zinc-blende SiC, (110) facet, 4.6 Å thick hydrogen-passivated film
functional: PET-OMAD-S+D3(BJ) (machine-learned potential)
γ (relative to bulk and molecular H2): 0.272 J/m²

wurtzite SiGe in P63mc, (10-10) surface, 16.9 Å film, hydrogen-capped
functional: PET-OMat-S (machine-learned potential)
γ (relative to bulk and molecular H2): 0.145 J/m²

diamond-cubic Ge in Fd-3m, (111) facet, 13.3 Å thick hydrogen-passivated film
functional: DFT-LDA
γ (relative to bulk and molecular H2): 0.168 J/m²

Si in C2/m, (001) facet, 17.4 Å thick hydrogen-passivated film
functional: DFT (PBE)
γ (relative to bulk and molecular H2): -0.053 J/m²